## L12 AuPd3
DFT (r2SCAN) results
remark: metallic, and in good metals electrons carry most of the heat
electronic thermal conductivity from the Wiedemann–Franz law at 300 K: 110 W m-1 K-1
B/G: 3.64
longitudinal wave speed c_L: 4.15 km/s
transverse elastic wave velocity v_t: 1.86 km/s
v_m: 2.10 km/s
Debye temperature T_D: 250 K
minimum lattice thermal conductivity κ_min: 0.70 W m-1 K-1